First-principles data

trigonal La₂TeS₂ (P-3m1)
functional: HSE06
calculated least direct gap: 3.03 eV
calculated band gap with spin-orbit coupling: 2.50 eV
calculated least direct gap with spin-orbit coupling: 2.90 eV

monoclinic GeTa₂O₆ (Cc)
functional: HSE06
calculated least direct gap: 3.35 eV
calculated band gap with spin-orbit coupling: 3.28 eV
calculated least direct gap with spin-orbit coupling: 3.28 eV

triclinic silver palladium gold chloride Ag₂PdAuCl₆ (P1)
functional: HSE06
calculated least direct gap: 1.44 eV
calculated band gap with spin-orbit coupling: 1.40 eV

monoclinic rubidium cobalt chloride RbCo₂Cl₆ (C2/c)
functional: r²SCAN+U+rVV10
calculated least direct gap: 0.25 eV

rhombohedral rubidium sodium actinium chloride RbNa₂AcCl₆ (R3)
functional: HSE06
calculated least direct gap: 6.53 eV
calculated band gap with spin-orbit coupling: 6.47 eV
calculated least direct gap with spin-orbit coupling: 6.47 eV

Cs4PbMg3F12 (R-3m)
functional: HSE06
calculated least direct gap: 7.15 eV
calculated band gap with spin-orbit coupling: 5.99 eV
calculated least direct gap with spin-orbit coupling: 6.35 eV

orthorhombic BNH₂F₂ (Cmc2₁)
functional: HSE06
calculated least direct gap: 9.93 eV
calculated band gap with spin-orbit coupling: 9.93 eV

orthorhombic C₄H₆FeO₆ (P2₁2₁2₁)
functional: HSE06
calculated least direct gap: 3.74 eV

tetragonal Li₈N₂Se (I4₁md)
functional: HSE06
calculated least direct gap: 3.00 eV
calculated band gap with spin-orbit coupling: 2.99 eV

monoclinic radium ruthenium chloride RaRuCl₆ (C2/c)
functional: HSE06
calculated least direct gap: 1.95 eV

tetragonal Sr₂GaO₃Br (P4/nmm)
functional: HSE06
calculated least direct gap: 4.49 eV
calculated band gap with spin-orbit coupling: 4.09 eV

orthorhombic Cs₃Ge₂Br₃Cl₄ (Imm2)
functional: HSE06
calculated least direct gap: 1.76 eV
calculated band gap with spin-orbit coupling: 1.74 eV

orthorhombic strontium yttrium copper sulfide SrYCuS₃ (Pnma)
functional: HSE06
calculated least direct gap: 2.24 eV
calculated band gap with spin-orbit coupling: 2.24 eV

orthorhombic K₂UAs₂O₉ (Pmmn)
functional: HSE06
calculated least direct gap: 4.71 eV
calculated band gap with spin-orbit coupling: 4.44 eV
calculated least direct gap with spin-orbit coupling: 4.44 eV

trigonal Rb₂Y₂SeS₃ (P3m1)
functional: HSE06
calculated least direct gap: 3.67 eV
calculated band gap with spin-orbit coupling: 2.77 eV
calculated least direct gap with spin-orbit coupling: 3.63 eV

triclinic thallium copper cobalt chloride TlCuCoCl₅ (P1)
functional: HSE06
calculated least direct gap: 1.97 eV
calculated band gap with spin-orbit coupling: 1.95 eV

monoclinic Cs₂VTe₂S (C2/m)
functional: HSE06
calculated least direct gap: 1.97 eV
calculated band gap with spin-orbit coupling: 1.79 eV
calculated least direct gap with spin-orbit coupling: 1.89 eV

cubic barium zinc hydride Ba₂ZnH₆ (Fm-3m)
functional: r2SCAN
calculated least direct gap: 2.31 eV

monoclinic CsHS₃ (P2₁)
functional: r²SCAN+rVV10
calculated least direct gap: 2.26 eV

monoclinic LiAcTeO₅ (C2/c)
functional: HSE06
calculated least direct gap: 4.70 eV
calculated band gap with spin-orbit coupling: 4.54 eV
calculated least direct gap with spin-orbit coupling: 4.68 eV

monoclinic potassium scandium fluoride K₃ScF₆ (P2₁/c)
functional: HSE06
calculated least direct gap: 9.09 eV
calculated band gap with spin-orbit coupling: 9.00 eV

monoclinic RbGeClF₂ (P2₁/m)
functional: HSE06
calculated least direct gap: 4.47 eV
calculated band gap with spin-orbit coupling: 4.45 eV

K2CrMoN4 (P1)
functional: r2SCAN
calculated least direct gap: 0.63 eV

tetragonal SrAgSeF (P4/nmm)
functional: HSE06
calculated least direct gap: 2.06 eV
calculated band gap with spin-orbit coupling: 1.98 eV